DFT results

Calculations on the reaction Mo(PF2)(PF3)* → Mo(PF3)* + PF2* on Mo(110) with r2SCAN+rVV10//rev-vdW-DF2 (remark: this method puts whole depositions too far uphill) yield a reaction energy with each species adsorbed separately of 0.06 eV.